{"formula": "amorphous 2:1:1 indium-gallium-zinc oxide", "case": "O atom (neighbours Ga at 1.88 Å (which has 3 O), Zn at 2.06 Å (4 O), Zn at 2.09 Å (4 O), In at 2.30 Å (5 O); 2.35 Å from the defect) at an O vacancy (charge +1; the missing O was bonded to 1 In, 1 Ga and 1 Zn; nearest metals Ga at 1.7 Å, In at 1.9 Å, Zn at 2.0 Å, Ga at 3.2 Å and Zn at 3.5 Å)", "xc": "DFT-r2SCAN", "remark": "a learned potential made the glass; this form is never the stable one in HSE06", "s-projected atomic spin population (PAW sphere) [electrons]": 0.007, "l = 1 projected spin population in the atom's PAW augmentation sphere [electrons]": 0.065}